Compound  System  Functional  Remark  Energy relative to the same capacitor with a polar film [meV per formula unit]
Pt(110)/HfO2(100)/Pt(110) heterostructure in short circuit with HfO2 in the P42/nmc phase  single-domain abrupt model, 8 cation planes, clamped to the polar phase's lattice, pseudocubic indices, fourfold axis in-plane along the polar phase's long axis, fcc Pt strained to the film  LDA on r2SCAN+rVV10 geometries  not checked against measurements; the electrode is strained by up to 6.2%; the film didn't stay uniform, so its phase and any polarization are only the starting ones; an electrode reconstructed; an electrode reconstructed in the reference capacitor  53